First-principles data

With sX-LDA, we obtain for ordered HfSn₀.₅Ge₀.₅O₄ (I4̄m2) (remark: doubtful: it includes the strain energy of another functional's geometry) a mixing enthalpy with respect to I41/amd HfGeO₄ and I41/amd HfSnO₄ of 12.49 meV atom⁻¹.